* hexagonal Hf<sub>4</sub>ZnC<sub>2</sub>P (space group P-6m2, #187): r²SCAN number of 5d electrons per hafnium atom in filled states 3.0, number of 3d electrons per zinc atom in filled states 9.9, DOS-weighted average of E − E<sub>F</sub> over occupied Zn 3d states -6.90 eV, number of 2p electrons per carbon atom in filled states 3.4, DOS-weighted average of E − E<sub>F</sub> over occupied C 2p states -3.38 eV, number of 3p electrons per phosphorus atom in filled states 3.8
* C2HCsN8 (space group Pc): r²SCAN+rVV10 number of 1s electrons per hydrogen atom in filled states 0.5, DOS-weighted average of E − E<sub>VBM</sub> over occupied H 1s states -8.48 eV
* orthorhombic ScZnGaGe (space group Pmmm, #47): r²SCAN number of 3d electrons per scandium atom in filled states 2.2, DOS-weighted average of E − E<sub>F</sub> over occupied Sc 3d states -2.39 eV, number of 3d electrons per zinc atom in filled states 9.9, DOS-weighted average of E − E<sub>F</sub> over occupied Zn 3d states -7.76 eV, number of 4s electrons per gallium atom in filled states 1.3, DOS-weighted average of E − E<sub>F</sub> over occupied Ga 4s states -6.50 eV
* tetragonal LiCr<sub>2</sub>PaO<sub>8</sub> (space group I-4m2, #119): r²SCAN number of 2p electrons per oxygen atom in filled states 4.7, DOS-weighted average of E − E<sub>VBM</sub> over occupied O 2p states -4.09 eV
* monoclinic FePd<sub>13</sub> (space group C2/m, #12): r²SCAN number of 3d electrons per iron atom in filled states 6.3, DOS-weighted average of E − E<sub>F</sub> over occupied Fe 3d states -4.08 eV, number of 4d electrons per palladium atom in filled states 9.3, DOS-weighted average of E − E<sub>F</sub> over occupied Pd 4d states -2.53 eV
* tetragonal Ni<sub>15</sub>GaSi<sub>4</sub> (space group P4/mmm, #123): r²SCAN number of 3d electrons per nickel atom in filled states 8.9, DOS-weighted average of E − E<sub>F</sub> over occupied Ni 3d states -2.15 eV, number of 4s electrons per gallium atom in filled states 1.3, DOS-weighted average of E − E<sub>F</sub> over occupied Ga 4s states -7.39 eV, number of 4p electrons per gallium atom in filled states 2.5, DOS-weighted average of E − E<sub>F</sub> over occupied Ga 4p states -4.41 eV
* tetragonal LaBiSe (space group P4/nmm, #129): r²SCAN+rVV10 number of 5d electrons per lanthanum atom in filled states 1.9, number of 4f electrons per lanthanum atom in filled states 0.2, DOS-weighted average of E − E<sub>F</sub> over occupied La 4f states -1.81 eV, number of 6s electrons per bismuth atom in filled states 1.7, DOS-weighted average of E − E<sub>F</sub> over occupied Bi 6s states -10.73 eV, number of 6p electrons per bismuth atom in filled states 3.3
* hexagonal MoPdP<sub>2</sub> (space group P6<sub>3</sub>/mmc, #194): r²SCAN number of 4d electrons per molybdenum atom in filled states 5.4, DOS-weighted average of E − E<sub>F</sub> over occupied Mo 4d states -3.60 eV, number of 4d electrons per palladium atom in filled states 9.1, DOS-weighted average of E − E<sub>F</sub> over occupied Pd 4d states -4.28 eV, number of 3p electrons per phosphorus atom in filled states 3.5, DOS-weighted average of E − E<sub>F</sub> over occupied P 3p states -4.71 eV
* tetragonal LaAu<sub>2</sub>AlSi (space group P4/nmm, #129): r²SCAN number of 5d electrons per lanthanum atom in filled states 2.3, DOS-weighted average of E − E<sub>F</sub> over occupied La 5d states -2.58 eV, number of 4f electrons per lanthanum atom in filled states 0.2, DOS-weighted average of E − E<sub>F</sub> over occupied La 4f states -2.08 eV, number of 5d electrons per gold atom in filled states 9.5, DOS-weighted average of E − E<sub>F</sub> over occupied Au 5d states -5.52 eV
* tetragonal Sc<sub>4</sub>HfAu<sub>5</sub> (space group P4/mmm, #123): r²SCAN number of 3d electrons per scandium atom in filled states 1.9, DOS-weighted average of E − E<sub>F</sub> over occupied Sc 3d states -2.47 eV, number of 5d electrons per hafnium atom in filled states 3.1, DOS-weighted average of E − E<sub>F</sub> over occupied Hf 5d states -2.67 eV, number of 5d electrons per gold atom in filled states 9.6, DOS-weighted average of E − E<sub>F</sub> over occupied Au 5d states -5.27 eV
* YZn3Mn4O12 (space group Im-3): r²SCAN+U number of 2p electrons per oxygen atom in filled states 5.1, DOS-weighted average of E − E<sub>F</sub> over occupied O 2p states -4.15 eV
* tetragonal La<sub>5</sub>Pd<sub>2</sub>Ge (space group I4/mcm, #140): r²SCAN number of 5d electrons per lanthanum atom in filled states 2.1, DOS-weighted average of E − E<sub>F</sub> over occupied La 5d states -1.71 eV, number of 4f electrons per lanthanum atom in filled states 0.2, DOS-weighted average of E − E<sub>F</sub> over occupied La 4f states -1.58 eV, number of 4d electrons per palladium atom in filled states 9.2, DOS-weighted average of E − E<sub>F</sub> over occupied Pd 4d states -3.56 eV
* cubic MnFeRuSi (space group F-43m, #216): r²SCAN number of 3p electrons per silicon atom in filled states 3.0, DOS-weighted average of E − E<sub>F</sub> over occupied Si 3p states -4.61 eV
* orthorhombic V<sub>2</sub>BC (space group Cmcm, #63): r²SCAN number of 3d electrons per vanadium atom in filled states 3.8, DOS-weighted average of E − E<sub>F</sub> over occupied V 3d states -3.06 eV, number of 2p electrons per boron atom in filled states 2.6, DOS-weighted average of E − E<sub>F</sub> over occupied B 2p states -4.58 eV, number of 2p electrons per carbon atom in filled states 3.3, DOS-weighted average of E − E<sub>F</sub> over occupied C 2p states -4.59 eV
* CeRhAsN (space group P4/nmm): r²SCAN number of 4s electrons per arsenic atom in filled states 1.6, DOS-weighted average of E − E<sub>F</sub> over occupied As 4s states -12.07 eV, number of 4p electrons per arsenic atom in filled states 3.4, DOS-weighted average of E − E<sub>F</sub> over occupied As 4p states -4.35 eV, number of 2p electrons per nitrogen atom in filled states 3.7, DOS-weighted average of E − E<sub>F</sub> over occupied N 2p states -2.89 eV
* monoclinic Ba<sub>3</sub>Pd<sub>4</sub>Ag<sub>2</sub> (space group C2/m, #12): r²SCAN number of 5p electrons per barium atom in filled states 6.0, DOS-weighted average of E − E<sub>F</sub> over occupied Ba 5p states -14.04 eV, number of 4d electrons per palladium atom in filled states 9.6, DOS-weighted average of E − E<sub>F</sub> over occupied Pd 4d states -2.61 eV, number of 4d electrons per silver atom in filled states 9.9, DOS-weighted average of E − E<sub>F</sub> over occupied Ag 4d states -4.88 eV
* tetragonal VCuSn<sub>4</sub> (space group P4/mcc, #124): r²SCAN number of 5p electrons per tin atom in filled states 2.6, DOS-weighted average of E − E<sub>F</sub> over occupied Sn 5p states -3.48 eV
* orthorhombic manganese aluminum germanide (space group Amm2, #38): r²SCAN number of 3d electrons per manganese atom in filled states 6.0, DOS-weighted average of E − E<sub>F</sub> over occupied Mn 3d states -2.52 eV, number of 3p electrons per aluminum atom in filled states 2.1, DOS-weighted average of E − E<sub>F</sub> over occupied Al 3p states -4.32 eV, number of 4s electrons per germanium atom in filled states 1.4, DOS-weighted average of E − E<sub>F</sub> over occupied Ge 4s states -9.39 eV
* monoclinic Cr<sub>2</sub>Co<sub>3</sub>Ir<sub>3</sub> (space group Pm, #6): r²SCAN number of 3d electrons per chromium atom in filled states 5.0, DOS-weighted average of E − E<sub>F</sub> over occupied Cr 3d states -2.64 eV, number of 3d electrons per cobalt atom in filled states 7.7, DOS-weighted average of E − E<sub>F</sub> over occupied Co 3d states -2.86 eV, number of 5d electrons per iridium atom in filled states 8.0, DOS-weighted average of E − E<sub>F</sub> over occupied Ir 5d states -3.77 eV
* monoclinic Cs<sub>2</sub>Sn<sub>3</sub>Se<sub>7</sub> (space group C2/c, #15): r²SCAN+rVV10 number of 5p electrons per cesium atom in filled states 6.0, DOS-weighted average of E − E<sub>VBM</sub> over occupied Cs 5p states -7.94 eV, number of 5s electrons per tin atom in filled states 1.2, DOS-weighted average of E − E<sub>VBM</sub> over occupied Sn 5s states -7.41 eV, number of 5p electrons per tin atom in filled states 2.1, number of 4p electrons per selenium atom in filled states 4.6
* tetragonal Ce<sub>2</sub>OsRhAs<sub>2</sub>O<sub>2</sub> (space group P-4m2, #115): r²SCAN number of 4d electrons per rhodium atom in filled states 8.2, DOS-weighted average of E − E<sub>F</sub> over occupied Rh 4d states -3.32 eV, number of 4s electrons per arsenic atom in filled states 1.6, DOS-weighted average of E − E<sub>F</sub> over occupied As 4s states -12.31 eV, number of 4p electrons per arsenic atom in filled states 3.4, DOS-weighted average of E − E<sub>F</sub> over occupied As 4p states -4.61 eV
* LaNiO3 (space group I4/mcm): r²SCAN+U number of 5d electrons per lanthanum atom in filled states 1.1, DOS-weighted average of E − E<sub>F</sub> over occupied La 5d states -3.23 eV, number of 4f electrons per lanthanum atom in filled states 0.2, DOS-weighted average of E − E<sub>F</sub> over occupied La 4f states -2.32 eV, number of 3d electrons per nickel atom in filled states 8.0, DOS-weighted average of E − E<sub>F</sub> over occupied Ni 3d states -3.83 eV
* orthorhombic Ba<sub>3</sub>Au (space group Pnma, #62): r²SCAN number of 5p electrons per barium atom in filled states 6.0, DOS-weighted average of E − E<sub>F</sub> over occupied Ba 5p states -14.52 eV, number of 5d electrons per gold atom in filled states 9.8, DOS-weighted average of E − E<sub>F</sub> over occupied Au 5d states -4.57 eV
* trigonal RbAgSnCl<sub>6</sub> (space group P-31c, #163): r²SCAN+rVV10 number of 4p electrons per rubidium atom in filled states 6.0, DOS-weighted average of E − E<sub>VBM</sub> over occupied Rb 4p states -9.54 eV, number of 4d electrons per silver atom in filled states 9.9, DOS-weighted average of E − E<sub>VBM</sub> over occupied Ag 4d states -1.39 eV, number of 5s electrons per tin atom in filled states 1.1, DOS-weighted average of E − E<sub>VBM</sub> over occupied Sn 5s states -8.79 eV